First-principles data

Task: estimate the optB88-vdW//rev-vdW-DF2 result for the elementary step MoO(OH)Br₂* + * → MoOBr₂* + OH* on Mo(111) (remark: this method puts whole depositions too far uphill).
Answer: ΔrE for separately adsorbed species -0.33 eV